PBE+D3(BJ) gives trigonal NbWSe3Te (P3m1) (-3% equibiaxial strain in (0001)) a lattice parameter a of 3.285 Å, a c-axis lattice parameter of 13.22 Å, a volumetric mass density of 8.623 g/cm^3, an average nearest-neighbor distance of 2.587 Å, a minimum first-shell coordination distance d_min of W of 2.534 Å and a maximum first-shell W–neighbour separation r_max of 2.536 Å. r2SCAN gives Y3Ni13B2 (P6/mmm) (at 1.5 GPa) a net magnetic moment μ of 0.09 μB per atom. In the lab, Y3Ni13B2 (phase not stated) at ambient pressure shows a saturation moment per atom of 0.0139 μB (5 K, in 5 T, weak ferromagnetism). PBEsol predicts that monoclinic AlNO4 (P21) has a shortest interatomic distance involving Al of 1.765 Å. LDA predicts that Ca2SbTaO6 (I4/m) has a volumetric mass density of 6.047 g/cm^3, an average nearest-neighbor distance of 2.086 Å, a lattice parameter a of 5.647 Å, a c-axis lattice parameter of 8.248 Å and a Sb-site bond length averaged over the 6 nearest neighbours of 2.218 Å. PBEsol gives rhombohedral CuHP2O6 (R32) a volumetric mass density of 5.025 g/cm^3, an average nearest-neighbor distance of 1.700 Å, a lattice parameter a of 4.586 Å, a c-axis lattice parameter of 12.11 Å and a Cu-site bond length averaged over the 3 nearest neighbours of 1.860 Å. SCC-DFTB (tight binding) predicts that 2H-Si has a calculated smallest valence-to-conduction band gap at the same k-point of 1.256 eV. Experimentally, Si (Fd-3m) has a smallest direct gap of 3.4 eV (300 K). PBEsol gives rhombohedral In3Al4P3As4 (R3m) (+1.6% axial strain along [0001] at fixed cross-section) an E(ε) − E(0) of 2.519 meV atom⁻¹ and a uniaxial stress (+ tensile, − compressive) of 2.094 GPa. r2SCAN gives orthorhombic ZrTi2VSi4 (Pmmm) (pressure: 10 GPa) a DOS near E_F (about ±0.2 eV) of 0.496 states/eV per atom.